First-principles data

- Si-I, Pt interstitial defect, charge +1, spin 1/2, about C2h symmetry, nucleus: Si with 4 Si at 2.35 to 2.37 Å, 3.75 Å from the atom with the most spin, mean of 4 alike: DD-PBE0 on HSE06 geometries (remark: probably depends on the cell's size; the isotropic part lacks core polarization) isotropic ²⁹Si hyperfine coupling a -4.63 MHz, axial ²⁹Si hyperfine coupling b (A∥ = a + 2b) -1.63 MHz